Computed values

tetragonal TlLiO2 (I41/amd, no. 141) by r2SCAN -> electron band mass 0.34 mₑ